We ran DFT-PBE on Li2AgGe in R-3m, no. 166 and found that its electronic DOS in a window of about ±0.4 eV centered on the Fermi energy is 0.188 states/eV per atom. We ran PBE+D3(BJ) on a two-dimensional crystal of HfPtS4 in P2/m, no. 10 (number of layers: 1) and found that its E_vac − E_VBM is 5.98 eV. When ordered Mg0.5Zn0.5Se in P3m1, no. 156 is calculated with PET-OMAD-S (machine-learned potential), the lowest q = 0 optical phonon frequency ν_opt (minus sign if imaginary) is 47.36 cm^-1. When a substitutional Cl dopant (ClSe) in Se in P3_121, no. 152 (biaxial ε∥ = -0.8% on (0001), doping level 1/27) is calculated with DFT (LDA) (remark: doubtful), the total spin moment ms of the cell is 0.109 μ_B and the largest single-site spin moment (m_max) is 0.012 μ_B. We ran RPBE+D3 on a two-dimensional crystal of ordered Sn0.25Ge0.75SSe and found that its E_form is -0.18 eV/atom. We ran DFT-PBE on Hf2Ti2CN in Pm, no. 6 and found that its E_form is -0.96 eV/atom. We ran DFT (LDA) on PI3 in R-3, no. 148 and found that its C33 is 47.55 GPa, its C44 is 14.46 GPa and its ν (Hill average) is 0.261. We ran DFT (LDA) on Si-site Ga (GaSi) (next to 2 Co and 2 Ni) in Co3NiSi8 in P-1, no. 2 (substituted fraction x = 1/24) (remark: doubtful: it includes the strain energy of another functional's geometry) and found that its substitution energy E_sub is 0.49 eV. When the (110) surface of CsCl-type MgAg (film thickness 11.6 Å) is calculated with PBEsol+D3, the electron work function is 4.14 eV. When a two-dimensional crystal of BiSbTe3 in R3m, no. 160 (number of layers: 1) is calculated with DFT (r2SCAN), the theoretical band gap is 1.08 eV. We ran DFT-PBEsol on CoCuAl2 in P4/mmm, no. 123 and found that its E_form is -0.43 eV/atom. We ran PET-OMAD-S (machine-learned potential) on the (110) surface of ordered Sc0.4In0.2Al0.4N in C2/m, no. 12 (film thickness 8.8 Å) and found that its specific surface energy is 2.29 J/m2. We ran DFT-PBEsol on a neutral O vacancy in HfO2 in P42/nmc (under -3% of biaxial strain in the (001) plane, 24-atom cell) and found that its largest atomic shift in the host crystal is 0.084 Å. We ran DFT-PBEsol on the (100) surface of Co2NiSi6 in I4/mmm, no. 139 (film thickness 7.5 Å) and found that its electronic DOS in a window of about ±0.2 eV centered on the Fermi energy is 0.544 states/eV per atom. When a sheet of Sb2STe2 in R3m (1 layer) is calculated with DFT (LDA) (remark: doubtful), the E_vac − E_VBM is 5.08 eV. When the (110) surface of CsCl-type CoAl (film thickness 12.0 Å) is calculated with DFT (r2SCAN), the electron work function is 4.94 eV.